YHBrI (R3m), sheet, 2 layers | LDA (remark: doubtful) | VBM depth below vacuum: 6.52 eV